Within B3LYP-D4/C-PCM with 12 explicit outer waters, the [Mg(HSO4)(H2O)5]⁺ cation in water (octahedral, singlet, ligand bound by 1 sulfuryl O, protonated at sulfuryl O; ligand, in any protonation state: sulfate) is found to have a mean d(Mg–Osulfuryl) of 2.108 Å, an average magnesium–water bond length of 2.097 Å, a number of hydrogen bonds donated to outer-sphere water molecules of 9 and a number of hydrogen bonds accepted from outer-sphere water molecules of 4.